First-principles data

1. transition state of the gas-phase ligand exchange Rh(Me-amd)(CO)2 + Al(CH3)3 → Rh(CH3)(CO)2 + Al(Me-amd)(CH3)2, singlet path, step 1 of 2; Me-amd: N,N'-dimethylacetamidinate: ωB97X-D3(BJ) Rh-N distance (bond that the reaction breaks) 2.10 Å, Rh-N Mayer bond order (bond that the reaction breaks) 0.54, Al-C distance (bond that the reaction breaks) 2.06 Å, Al-C Mayer bond order (bond that the reaction breaks) 0.79, Rh-C distance (bond that the reaction forms) 2.50 Å, Rh-C Mayer bond order (bond that the reaction forms) 0.33